Simulation summary

* GePa (space group Fm-3m): DFT-PBEsol B0 116 GPa
* delafossite CuO2Rh (space group R-3m): DFT-PBEsol B0 186 GPa
* Cs2TlNiO3 (space group P-1): r²SCAN+U B0 25 GPa
* Ni2PdSn4 (space group R-3m): DFT-r2SCAN B0 111 GPa
* ordered CsMg0.5Hg0.5Br3 (space group Fm-3m): r²SCAN+rVV10 B0 31 GPa
* AgTe2Tm (space group P3m1): r²SCAN+rVV10 B0 51 GPa
* As2Ir2Sr (space group P4/nmm): DFT-r2SCAN B0 139 GPa
* LiMg2N2 (space group P-3m1): DFT-r2SCAN B0 105 GPa
* CuGaHg2Te4 (space group I-42m): r²SCAN+rVV10 B0 49 GPa
* Sn5SiO3 (space group P21): DFT-PBEsol B0 32 GPa
* Dy6HfMgS14Sc2 (space group P2/m): r²SCAN+rVV10 B0 90 GPa
* ordered Mg0.5Zn0.5Te (space group I-42d): DFT-r2SCAN B0 43 GPa
* AsCuP (space group P2_1/c): DFT-PBEsol B0 90 GPa
* Lu2Mo2O7 (space group I41/a): r²SCAN+U B0 201 GPa
* Os3W (space group P6_3/mmc): DFT-r2SCAN B0 399 GPa
* Ru5Ta3 (space group Pbam): DFT-r2SCAN B0 276 GPa
* FeCoNiGa (space group F-43m): DFT-r2SCAN B0 185 GPa
* V2Al2C (space group R-3m): DFT-r2SCAN B0 159 GPa
* Y7ZrW4N16 (space group Pm): DFT-r2SCAN B0 142 GPa
* B2 HgLi: r²SCAN+rVV10 B0 40 GPa
* WAs2Te2 (space group R3m): r²SCAN+rVV10 B0 33 GPa
* Al2BCY6 (space group Fm-3m): DFT-r2SCAN B0 70 GPa
* Na3PO4 (sodium orthophosphate) (space group Pmn2_1): DFT-PBEsol B0 52 GPa
* AlMg2N4Ta (space group Pc): DFT-r2SCAN B0 149 GPa
* CdV2O6 (cadmium metavanadate) (space group C2/m): DFT-r2SCAN B0 39 GPa
* As3GeMn2 (space group Imm2): DFT-r2SCAN B0 59 GPa
* Ta2Nb2C3S2 (space group P-3m1): r²SCAN+rVV10 B0 116 GPa
* Al6Ga2GeSc3 (space group C2/m): DFT-r2SCAN B0 87 GPa
* LaHfN2 (space group Fd-3m): DFT-r2SCAN B0 197 GPa
* CuMg3O4 (space group P4_122): r²SCAN+U+rVV10 B0 170 GPa
* GeNbRh (space group Pnma): r²SCAN+rVV10 B0 227 GPa
* ilmenite-type LiNbO3 (space group R-3): DFT-r2SCAN B0 91 GPa [experiment: LiNbO3 (R3c): bulk modulus = 112 GPa]